Computed values

According to HSE06-D3(BJ)//r2SCAN+rVV10, the etch step (*Ge)(*Si)(*SiH)SiH + HCl(g) → (*Ge)(*SiH)SiHCl + *SiH (HCl breaking the Si-Si back bond; Ge in place of one of the site's Si neighbours) on dimer-reconstructed Si(100)-(2×1) surface with each dimer atom capped by one H (1.18 nm² cell) (remark: not checked against measurements) has an adsorption energy before reaction (negative if bound) of -0.22 eV.

According to r2SCAN+rVV10, the reaction O-GaMe2* + NH3 → O-GaMe(NH2)* + CH4 (co-reactant's ligand exchange; following O-H* + GaMe3 → O-GaMe2* + CH4; the grafted Ga is bonded to one O and one OH of the surface) on low-cristobalite SiO2(101) with 4.9 single silanol groups per square nanometre (1.63 nm² cell) (remark: not checked against measurements) has an adsorption energy before reaction (negative if bound) of -1.01 eV, a reaction energy (from the separated reactants to the separated products) of -0.34 eV, a reaction energy (from the separated reactants to the separated products, at the best site found) of -0.81 eV, a reaction energy (from the separated reactants to the adsorbed products, before desorption) of -0.50 eV and a desorption energy of the gaseous product of 0.16 eV.

At the ωB97M-V//r2SCAN+rVV10 level, the reaction GeH2(g) + Cl* → GeH2Cl* (insertion in a surface bond) at a surface Ge atom next to Ge on Cl-covered Si(001)-2×1 (2.36 nm² cell) (remark: not checked against measurements) shows an adsorption energy before reaction (negative if bound) of -0.47 eV and a reaction energy (from the separated reactants to the product) of -2.13 eV.

According to rev-vdW-DF2//r2SCAN+rVV10, the reaction H2(g) + Cl* → H* + HCl(g) (exchange with a surface group; the two bonds swap partners) at a surface Ge atom on Ge(001)-(2×1)-Cl surface (2.56 nm² cell) (remark: not checked against measurements) has an adsorption energy before reaction (negative if bound) of -0.03 eV, a reaction energy (from the separated reactants to the separated products) of 0.58 eV, a reaction energy (from the separated reactants to the adsorbed products, before desorption) of 0.50 eV and a desorption energy of the gaseous product of 0.07 eV.